{"compound": "Chevrel-phase Mo6NaSe8", "system": "biaxially strained by +2% in the (10-10) plane", "method": "GFN1-xTB (tight binding)", "DOS within ~0.4 eV of EF [states/eV per atom]": 0.909, "strain energy [meV/atom]": 5.088, "half-trace of the in-plane stress tensor (compression negative) [GPa]": 1.921}
{"compound": "tantalum tungsten titanium nitride TaWTi2N4", "space_group": "P3m1, #156", "system": "ε_[0001] = +2.4%, uniaxial", "method": "vdW-DF-cx", "DOS within ~0.4 eV of EF [states/eV per atom]": 0.400}